First-principles data

GaAs (F-43m), ordered alloy with Al on 1 of 8 Ga sites, neutral Ga7AlAs8 cell of symmetry F-43m, in tension along [111], other stresses relaxed by r²SCAN => smallest gallium–arsenic separation at maximum stress between atoms that were neighbours at zero strain 2.47 Å, d_max(Ga–As) at peak stress over pairs that are neighbors at zero strain 2.83 Å, smallest aluminum–arsenic separation at maximum stress between atoms that were neighbours at zero strain 2.48 Å, d_max(Al–As) at peak stress over pairs that are neighbors at zero strain 2.76 Å